First-principles data

We ran TASK on interstitial C near the interface of SiO2 on 4H-SiC(1-100) (0.1 Å into the amorphous SiO2 from interface 1, bonded to 1 C + 1 O + 1 Si at charge +2, bonded to 1 C + 3 Si at charge -2) (remark: one site in one model; shallow levels aren't counted; includes a wider rearrangement of the stack) and found that its stable charge state in the p-type limit (EF at the top of the 4H-SiC valence band) is 2 e and its equilibrium charge state at EF = EC in 4H-SiC is -1 e.